Relaxed structures from a DFT study of these cases:
- cleavage on the (11-20) plane of IrAl3 (P63/mmc); Na3As-type structure
- the (11-20) surface of IrAl3 (P63/mmc); Na3As-type structure, cut between atomic planes 2.13 Å apart, with Ir and Al outermost on both sides

They can include metastable forms, forms that only their symmetry keeps from distorting, and reference structures, such as a clean host or a free molecule. Many lattices were held, and may come from another functional. Learned potentials proposed many of the starting structures, and made any amorphous part.

A slab (48 Al and 16 Ir atoms), relaxed in r2SCAN with the first 24 atoms held:
64
Lattice="7.3913 0 0 0 7.7372 0 0 0 29.6" pbc="T T F"
Al 2.464 0.618 12.651
Al 0 1.934 12.651
Ir 4.928 1.934 12.651
Al 2.464 3.251 12.651
Al 4.928 4.486 12.651
Al 0 5.803 12.651
Ir 2.464 5.803 12.651
Al 4.928 7.119 12.651
Al 6.159 0.618 14.785
Ir 1.232 1.934 14.785
Al 3.696 1.934 14.785
Al 6.159 3.251 14.785
Al 1.232 4.486 14.785
Al 3.696 5.803 14.785
Ir 6.159 5.803 14.785
Al 1.232 7.119 14.785
Al 2.464 0.618 16.918
Al 0 1.934 16.918
Ir 4.928 1.934 16.918
Al 2.464 3.251 16.918
Al 4.928 4.486 16.918
Al 0 5.803 16.918
Ir 2.464 5.803 16.918
Al 4.928 7.119 16.918
Al 7.386 7.735 5.944
Al 3.689 2.015 6.172
Al 3.695 5.697 6.176
Al 6.237 3.121 6.32
Al 1.136 4.603 6.328
Ir 1.243 2.065 6.441
Ir 6.141 5.664 6.442
Al 2.417 0.512 8.078
Al 4.957 7.223 8.065
Al 7.357 1.85 8.414
Al 2.469 3.222 8.37
Al 4.929 4.511 8.377
Al 0.028 5.897 8.415
Ir 4.883 1.96 8.478
Ir 2.501 5.772 8.478
Al 6.115 0.58 10.461
Al 3.643 1.893 10.509
Al 6.146 3.235 10.496
Al 1.239 4.492 10.488
Al 3.746 5.841 10.507
Al 1.275 7.148 10.471
Ir 1.203 1.943 10.58
Ir 6.186 5.785 10.584
Ir 1.209 1.984 18.936
Al 6.152 0.667 19.025
Al 3.645 1.894 19.021
Al 1.285 4.535 19.03
Ir 6.183 5.831 19.011
Al 6.169 3.3 19.144
Al 3.712 5.921 19.083
Al 1.134 7.199 19.398
Ir 4.924 1.96 20.99
Ir 2.377 5.662 21.071
Al 2.482 3.075 21.153
Al 4.736 4.572 21.183
Al 0.059 1.837 21.27
Al 7.364 4.991 21.427
Al 5.852 7.253 21.416
Al 3.296 0.256 21.653
Al 0.935 7.281 22.343

A slab (48 Al and 16 Ir atoms), relaxed in r2SCAN with the first 24 atoms held:
64
Lattice="7.3913 0 0 0 7.7372 0 0 0 29.6" pbc="T T F"
Al 2.464 0.618 12.651
Al 0 1.934 12.651
Ir 4.928 1.934 12.651
Al 2.464 3.251 12.651
Al 4.928 4.486 12.651
Al 0 5.803 12.651
Ir 2.464 5.803 12.651
Al 4.928 7.119 12.651
Al 6.159 0.618 14.785
Ir 1.232 1.934 14.785
Al 3.696 1.934 14.785
Al 6.159 3.251 14.785
Al 1.232 4.486 14.785
Al 3.696 5.803 14.785
Ir 6.159 5.803 14.785
Al 1.232 7.119 14.785
Al 2.464 0.618 16.918
Al 0 1.934 16.918
Ir 4.928 1.934 16.918
Al 2.464 3.251 16.918
Al 4.928 4.486 16.918
Al 0 5.803 16.918
Ir 2.464 5.803 16.918
Al 4.928 7.119 16.918
Al 6.304 0.62 6.124
Al 6.304 3.248 6.124
Al 3.709 1.934 6.16
Al 1.232 4.503 6.343
Al 1.232 7.103 6.343
Ir 1.231 1.934 6.436
Ir 6.328 5.803 6.433
Al 4.824 4.5 8.057
Al 4.824 7.106 8.057
Al 2.473 0.627 8.349
Al 2.473 3.242 8.349
Al 7.331 1.934 8.419
Ir 2.438 5.803 8.425
Ir 4.855 1.934 8.469
Al 7.36 5.803 8.493
Al 6.095 0.591 10.443
Al 6.095 3.278 10.443
Al 3.66 1.934 10.535
Al 1.247 4.481 10.505
Al 3.74 5.803 10.466
Al 1.247 7.124 10.505
Ir 1.215 1.934 10.558
Ir 6.178 5.803 10.62
Ir 1.187 1.934 19
Al 3.645 1.934 19.017
Ir 6.209 5.803 19.003
Al 6.15 0.621 19.111
Al 6.15 3.247 19.111
Al 1.213 4.483 19.11
Al 3.747 5.803 19.06
Al 1.213 7.123 19.11
Ir 4.875 1.934 21.02
Ir 2.474 5.803 21.128
Al 2.526 0.641 21.247
Al 2.526 3.228 21.247
Al 7.36 1.934 21.308
Al 4.938 4.478 21.283
Al 7.364 5.803 21.31
Al 4.938 7.128 21.283
Al 2.534 5.803 23.564

A slab (48 Al and 16 Ir atoms), relaxed in r2SCAN with the first 24 atoms held:
64
Lattice="7.3913 0 0 0 7.7372 0 0 0 29.6" pbc="T T F"
Al 2.464 0.618 12.651
Al 0 1.934 12.651
Ir 4.928 1.934 12.651
Al 2.464 3.251 12.651
Al 4.928 4.486 12.651
Al 0 5.803 12.651
Ir 2.464 5.803 12.651
Al 4.928 7.119 12.651
Al 6.159 0.618 14.785
Ir 1.232 1.934 14.785
Al 3.696 1.934 14.785
Al 6.159 3.251 14.785
Al 1.232 4.486 14.785
Al 3.696 5.803 14.785
Ir 6.159 5.803 14.785
Al 1.232 7.119 14.785
Al 2.464 0.618 16.918
Al 0 1.934 16.918
Ir 4.928 1.934 16.918
Al 2.464 3.251 16.918
Al 4.928 4.486 16.918
Al 0 5.803 16.918
Ir 2.464 5.803 16.918
Al 4.928 7.119 16.918
Al 3.771 5.967 6.164
Al 6.239 0.591 6.31
Al 1.23 4.52 6.26
Ir 1.086 1.996 6.362
Al 6.279 3.278 6.386
Ir 6.243 5.797 6.48
Al 3.415 1.237 6.586
Al 1.268 7.206 6.561
Al 2.489 3.087 8.31
Al 4.878 4.498 8.305
Ir 5.042 1.959 8.406
Ir 2.516 5.675 8.441
Al 4.807 7.165 8.414
Al 0.139 1.763 8.478
Al 0.022 5.771 8.504
Al 1.409 7.233 10.301
Al 3.683 1.834 10.433
Al 6.19 0.603 10.527
Al 6.168 3.254 10.467
Al 1.276 4.503 10.512
Al 3.715 5.777 10.526
Ir 1.24 1.982 10.638
Ir 6.141 5.798 10.598
Ir 6.183 5.752 18.938
Ir 1.202 1.907 19.014
Al 6.103 3.203 19.031
Al 3.746 5.846 19.022
Al 1.237 7.071 19.023
Al 3.675 1.816 19.085
Al 1.223 4.439 19.144
Al 6.251 0.54 19.39
Ir 2.467 5.781 20.992
Ir 5.009 2.074 21.072
Al 2.651 3.166 21.186
Al 4.906 4.665 21.154
Al 7.337 5.89 21.269
Al 1.527 0.488 21.413
Al 0.021 2.744 21.425
Al 4.078 7.494 21.665
Al 6.446 0.447 22.336

A slab (48 Al and 16 Ir atoms), relaxed in r2SCAN with the first 24 atoms held:
64
Lattice="7.3913 0 0 0 7.7372 0 0 0 29.6" pbc="T T F"
Al 2.464 0.618 12.651
Al 0 1.934 12.651
Ir 4.928 1.934 12.651
Al 2.464 3.251 12.651
Al 4.928 4.486 12.651
Al 0 5.803 12.651
Ir 2.464 5.803 12.651
Al 4.928 7.119 12.651
Al 6.159 0.618 14.785
Ir 1.232 1.934 14.785
Al 3.696 1.934 14.785
Al 6.159 3.251 14.785
Al 1.232 4.486 14.785
Al 3.696 5.803 14.785
Ir 6.159 5.803 14.785
Al 1.232 7.119 14.785
Al 2.464 0.618 16.918
Al 0 1.934 16.918
Ir 4.928 1.934 16.918
Al 2.464 3.251 16.918
Al 4.928 4.486 16.918
Al 0 5.803 16.918
Ir 2.464 5.803 16.918
Al 4.928 7.119 16.918
Al 3.772 5.959 6.167
Al 6.238 0.584 6.308
Al 1.224 4.512 6.259
Ir 1.083 1.989 6.36
Al 6.275 3.269 6.393
Ir 6.241 5.788 6.481
Al 3.41 1.225 6.589
Al 1.262 7.2 6.562
Al 2.487 3.081 8.308
Al 4.874 4.492 8.308
Ir 5.038 1.952 8.402
Ir 2.514 5.671 8.436
Al 4.81 7.159 8.413
Al 0.138 1.753 8.477
Al 0.019 5.768 8.506
Al 1.408 7.232 10.302
Al 3.682 1.836 10.434
Al 6.186 0.601 10.529
Al 6.17 3.251 10.465
Al 1.277 4.501 10.512
Al 3.711 5.777 10.525
Ir 1.238 1.981 10.636
Ir 6.137 5.795 10.598
Ir 1.207 1.983 18.938
Al 6.154 0.666 19.024
Al 3.645 1.895 19.021
Al 1.288 4.53 19.032
Ir 6.186 5.829 19.012
Al 6.168 3.299 19.146
Al 3.715 5.918 19.083
Al 1.14 7.192 19.38
Ir 4.922 1.955 20.991
Ir 2.38 5.66 21.071
Al 2.481 3.068 21.156
Al 4.738 4.569 21.187
Al 0.054 1.845 21.27
Al 7.371 4.981 21.434
Al 5.864 7.245 21.41
Al 3.315 0.235 21.661
Al 0.943 7.29 22.329

A slab (48 Al and 16 Ir atoms), relaxed in r2SCAN with the first 16 atoms held:
64
Lattice="7.3913 0 0 0 7.7372 0 0 0 27.4" pbc="T T F"
Al 2.464 0.618 12.651
Al 0 1.934 12.651
Ir 4.927 1.934 12.651
Al 2.464 3.251 12.651
Al 4.927 4.486 12.651
Al 0 5.803 12.651
Ir 2.464 5.803 12.651
Al 4.927 7.119 12.651
Al 6.159 0.618 14.785
Ir 1.232 1.934 14.785
Al 3.695 1.934 14.785
Al 6.159 3.251 14.785
Al 1.232 4.486 14.785
Al 3.695 5.803 14.785
Ir 6.159 5.803 14.785
Al 1.232 7.119 14.785
Al 3.682 1.938 6.104
Al 3.709 5.807 6.104
Al 6.206 0.628 6.154
Al 6.209 3.245 6.153
Al 1.185 4.496 6.154
Al 1.182 7.114 6.153
Ir 1.201 1.936 6.417
Ir 6.19 5.805 6.417
Al 2.468 0.616 8.292
Al 2.467 3.255 8.294
Al 4.923 4.485 8.292
Al 4.924 7.123 8.294
Ir 4.866 1.935 8.444
Al 7.336 1.935 8.412
Al 0.055 5.804 8.412
Ir 2.525 5.804 8.444
Al 6.134 0.614 10.494
Al 3.655 1.935 10.515
Al 6.133 3.257 10.493
Al 1.257 4.483 10.494
Al 3.736 5.803 10.515
Al 1.258 7.126 10.493
Ir 1.204 1.936 10.552
Ir 6.187 5.805 10.552
Al 2.438 0.611 16.943
Ir 4.899 1.933 16.883
Al 7.351 1.934 16.92
Al 2.438 3.255 16.942
Al 4.953 4.48 16.943
Al 0.04 5.802 16.92
Ir 2.492 5.801 16.883
Al 4.953 7.123 16.942
Ir 1.17 1.933 18.991
Al 3.64 1.934 19.023
Al 3.75 5.802 19.023
Ir 6.221 5.802 18.991
Al 6.162 0.614 19.142
Al 6.164 3.253 19.144
Al 1.229 4.483 19.142
Al 1.227 7.121 19.144
Ir 4.896 1.932 21.019
Ir 2.495 5.801 21.019
Al 2.513 0.623 21.282
Al 7.377 1.931 21.332
Al 2.51 3.241 21.281
Al 4.878 4.492 21.282
Al 0.014 5.799 21.332
Al 4.881 7.11 21.281
